{"formula": "Te2SeO7", "sg": "Pmn2_1", "xc": "diffusion Monte Carlo on cohesion (with LDA's fixed nodes)", "DMC cohesive energy [eV atom⁻¹]": 3.41}